Simulation summary

Task: estimate the HSE06 on r2SCAN geometries result for AlP (space group F-43m) doped with Mg to 1.5×10²¹ cm⁻³ (6.25% substitution of Al) (neutral dopants arranged periodically, fixed undoped r2SCAN cell, without spin-orbit interaction) (remark: not checked against measurements).
Answer: number of free holes per dopant 1 and theoretical band gap of the undoped host 2.284 eV

Task: estimate the r2SCAN+rVV10 result for the reaction H2S → SH* + H* (dissociative adsorption) on adsorbate-free MgO(100) (1.41 nm² surface cell).
Answer: length of the new H-O bond in the product 1.03 Å and length of the new S-Mg bond in the product 2.56 Å

Task: estimate the r2SCAN+rVV10 result for a single Ir adatom on Al(111) under 1.5% of biaxial tension (remark: the adatom is metastable, as it's lower once it enters or rearranges the surface; it's partly embedded in the top layer).
Answer: distance to the nearest Al atom (at its lowest site) 2.30 Å, height above the clean surface's outermost atom (at its lowest site) 0.80 Å and magnitude of its Hirshfeld spin moment (at its lowest site) 0.00 μB

Q: What does r2SCAN with HSE06 band edges give for the Ir_In defect in ordered In0.5Al0.5P (No. 115) (Δμi = 0 for all elements, relative to the elemental phases) (remark: not checked against measurements)?
A: The formation energy with Fermi level in mid gap is 1.92 eV and the most stable charge with Fermi level in mid gap is 0.00 e.

Task: estimate the r2SCAN+rVV10 with HSE06 band edges result for the Cr_i defect in ordered Mg0.5Zn0.5Se (No. 115) (alloy with an ordered atomic arrangement) (remark: a lower state may be missing; such peaks were too low in GaN).
Answer: emission peak if radiative (electron capture at charge +2) 1.47 eV

Task: estimate the LAK on r2SCAN geometries result for an O atom (of a hydroxyl; neighbours In at 2.21 Å (which has 5 O), In at 2.22 Å (4 O); H at 0.987 Å; 0.99 Å from the defect) at interstitial H (charge -1; as a hydroxyl; nearest metals In at 2.5 Å, In at 2.6 Å, In at 2.8 Å, In at 3.0 Å and In at 3.3 Å) in a-In-Ga-O (cation ratio In:Ga = 3:1) (remark: such values missed their lab check; a learned potential made the glass; it may ionize in a larger cell; metals trap two of the electrons, and in HSE06 such forms are almost never as stable as charge +1).
Answer: quadrupole coupling C_Q of ¹⁷O -4.83 MHz and field-gradient asymmetry η 0.64

Task: estimate the harmonic transition-state theory on optB88-vdW//rev-vdW-DF2 result for the reaction Ru(hfac)2(CO)2* → Ru(hfac)(CO)2* + hfac* on Ru(0001) precovered with 0.6 hfac per nm² (1.59 nm² cell, hfac: hexafluoroacetylacetonate) (remark: the same calculation in rev-vdW-DF2 missed its lab check on clean surfaces' barriers; an adsorbed state may be short-lived; DFT didn't follow the whole path; may be too fast, as any rise to the separated fragments isn't counted).
Answer: log10 of the forward rate constant in s⁻¹ (200 °C) 1.6, log10 of the forward rate constant in s⁻¹ (300 °C) 3.8 and log10 of the forward rate constant in s⁻¹ (400 °C) 5.3

Task: estimate the r2SCAN+rVV10//rev-vdW-DF2 result for single Cl atom on the (110) facet of NiAl terminated by both Al and Ni, precovered with 7.5 Cl per square nanometre (surface cell area 0.94 nm²) (remark: the same calculation in rev-vdW-DF2 missed its lab check on clean surfaces).
Answer: adsorption energy (negative if bound) -3.77 eV and change in adsorption energy from the clean surface (positive if weaker) -0.31 eV

Task: estimate the harmonic transition-state theory on rev-vdW-DF2 result for the step CH2CCHCC* → CH2CCH* + C2* on the (001) surface of η2-CuAl (b < c < a) with Al/Cu termination (remark: this method missed its lab check on barriers; the surface itself rearranges).
Answer: log10 of the forward rate constant in s⁻¹ (200 °C) -5.4, log10 of the forward rate constant in s⁻¹ (300 °C) -2.3, log10 of the forward rate constant in s⁻¹ (400 °C) 0.0 and log10 of the backward rate constant in s⁻¹ (300 °C, per site at unit coverages) 3.7

Q: What does r2SCAN meta-GGA give for an In atom (bonded to 5 O at 2.09 to 2.23 Å) in amorphous InGaZnO_x (In/Ga/Zn molar ratio 2/1/2) (no defects, quench #6) (remark: such values missed their lab check, which had only other elements; a learned potential made the glass)?
A: The quadrupole coupling C_Q of ¹¹⁵In is 79 MHz and the field-gradient asymmetry η is 0.29.

Q: What does r2SCAN+rVV10 give for a surface Zn atom (bonded to 3 O, and to N of the adsorbate; 1.4 Å below the adsorbate-free surface's top heavy atom) beside intact adsorbed pyridine on hydroxylated wurtzite ZnO(0001), with 5.6 bridging OH per nm² (coverage 0.92 per nm²) (remark: the slab has an unscreened polarization field; a bond of the surface opens)?
A: The shortest bond length Zn-O is 1.93 Å, the longest bond length Zn-O is 1.95 Å and the bond length Zn-N (to the adsorbate) is 2.12 Å.

Task: estimate the DFT (PBEsol) result for Al0.75Sc0.25N in the sodium chloride structure with Ca occupying 2.08% of the cation positions and O occupying 2.08% of the anion positions (zero pressure, one Al35Sc12CaN47O SQS) (remark: not checked against measurements).
Answer: lattice constant a 4.189 Å

Q: What does HSE06 hybrid DFT give for amorphous SnO2 containing an H_i defect (156-atom supercell, sample 6) (remark: a learned potential made the glass; not checked against measurements; the RPA puts such levels lower in energy)?
A: The transition level below conduction band (+1/-1, between each charge's most stable site, counting only the hydride at -1) is -1.21 eV and the transition level below conduction band (+1/-1, between each charge's most stable site) is -0.56 eV.

Task: estimate the HSE06 hybrid DFT result for a N_O-B_Si pair in hafnon (HfSiO4) (spin-1/2 center with charge +3 and roughly C1 symmetry).
Answer: net spin on all the B atoms 0.00 electrons, net spin on all the Hf atoms 0.03 electrons, net spin on all the N atoms 0.71 electrons, net spin on all the O atoms 0.26 electrons and net spin on all the Si atoms 0.00 electrons

Task: estimate the DFT (PBEsol) result for the band of the bend of OH bonded to In and Zr (the lower in wavenumber of 2 such; one mode per cell) at the reacting site before the step O-ZrCl3* + H2O → O-ZrCl2(OH)* + HCl (earlier: ZrCl4 binds at O-H and loses Cl as HCl) on amorphous InGaZnO4 with 6.9 OH/nm² (cell area 1.2 nm²) (remark: such values missed their lab check in r2SCAN+rVV10; one small patch, and a learned potential made the glass; other bonds also changed, which the equation doesn't show).
Answer: harmonic wavenumber 1096 cm-1

Task: estimate the PBE0-D3(BJ)/SMD//B3LYP-D4 result for Si–O bond scission in aqueous Si(OH)3-OSi(OH)2F, a molecular model of SiO2, by H2O with the aid of H3PO4 (extra explicit waters: 3, etchant: 1 M, mechanism: associative) (remark: this method missed its lab check).
Answer: Gibbs energy of the reactant complex relative to the separated reactants (25 °C) -6.3 kJ/mol, Gibbs energy of the first transition state relative to the separated reactants (Si-O forms, 25 °C) 55.9 kJ/mol, Gibbs energy of the intermediate relative to the separated reactants (adduct, 25 °C) 51.6 kJ/mol, Gibbs energy of the second transition state relative to the separated reactants (Si-O breaks and 2 H transfers, 25 °C) 63.4 kJ/mol and Gibbs energy of the product complex relative to the separated reactants (25 °C) 13.8 kJ/mol

Task: estimate the RPBE on rescaled rev-vdW-DF2 geometries result for Nb in place of one Si atom 0.3 Å below the Si-terminated C49-TiSi2(021) surface (axes a < c < b) (remark: the same calculation in rev-vdW-DF2 missed its lab check on pure metals; the real surface would probably be partly covered by its own adatoms).
Answer: substitution energy (Nb taken from solid Nb, Si returned to solid Si) 1.38 eV and segregation energy (from the like site 5.1 Å deep, negative if this site is favored) -0.65 eV

Q: What does B2GP-PLYP-D3(BJ)//ωB97X-D3(BJ) give for the gas-phase ion-pair formation e⁻ + TaCl2(NMe2) → TaCl2⁻ + NMe2⁺ (rearranged) + e⁻ (remark: not checked against measurements; a ground state's spin is unsure)?
A: The thermochemical threshold energy at 0 K is 8.34 eV.

Q: What does B3LYP-D4/C-PCM give for H3PO4-induced Ta–N bond rupture in the oxidized tantalum nitride surface model TaO(OH)2-NHTaO(OH)2 under aqueous conditions (extra explicit waters: 3, etchant: 1 M, path: new group binds to the metal first) (remark: this method missed its lab check; another path, with a much lower barrier, may be taken instead; rough, as its top isn't a saddle; the metal has fewer neighbors than in many solids, so may react far more easily than its film; the metal may hold too few waters; ωB97M-V's barriers on metals are below measured ones; forms with a further bridge, which can be much lower, were left out)?
A: The Gibbs energy rise at 25 °C (between the two points that set ωB97M-V's barrier) is 35.1 kJ/mol.

Q: What does HSE06 hybrid DFT give for the Mn_La defect in hexagonal La2O3 (charge -1, spin 5/2, about C3v symmetry, nucleus: O with 5 La at 2.43 to 2.81 Å, 3.4 Å from the atom with the most spin, mean of 3 alike)?
A: The principal ¹⁷O hyperfine value (smallest in size) is -0.34 MHz, the principal ¹⁷O hyperfine value (middle in size) is -0.38 MHz, the principal ¹⁷O hyperfine value (largest in size) is -1.81 MHz and the core-polarization part of the isotropic ¹⁷O hyperfine coupling is 0.22 MHz.

Task: estimate the binary-encounter-Bethe (BEB) theory on G0W0 levels//ωB97X-D3(BJ) result for gaseous GeMe3(SiH3) (name: trimethyl(silyl)germane) (remark: not checked against measurements).
Answer: total electron-impact ionization cross section at 70 eV 18.3 Å², total electron-impact ionization cross section at 100 eV 17.2 Å², total electron-impact ionization cross section at 200 eV 13.0 Å², total electron-impact ionization cross section at 500 eV 7.34 Å² and total electron-impact ionization cross section at 1000 eV 4.37 Å²

Q: What does ωB97M-V//ωB97X-D3(BJ) give for the gas-phase dissociative ionization e⁻ + Pt(CO)2(NCMe) → Pt(CO)(NCMe)⁺ + CO + 2 e⁻ (NCMe: acetonitrile) (remark: not checked against measurements)?
A: The thermochemical threshold energy at 0 K is 8.19 eV.

Task: estimate the RPBE on rescaled PBEsol geometries result for adsorbed atomic Cl on the (111) surface of Co (Fm-3m) (unreconstructed, with the B step (close-packed, with a triangular microfacet), on the vicinal (332) surface with terraces 11.3 Å wide, one Cl per 7.3 Å of step, with Cl at the step, in an fcc hollow, bonded to 2 Co of the step's edge and 1 Co of the terrace).
Answer: magnetic moment of Cl 0.1 μB

Q: What does HSE06 hybrid DFT give for a Hf_Si-F_O pair in quartz (SiO2) (No. 154) (total magnetic moment 0 μB for q = +1 and 1 μB for q = 0, metastable configuration at q = +1) (remark: it has rearranged away from the named sites; one charge is never the lowest (negative U); such energies were too low in their lab check)?
A: The vertical photoionization energy (electron release from charge 0) is 6.01 eV and the vertical emission energy if radiative (hole capture at charge 0) is 1.81 eV.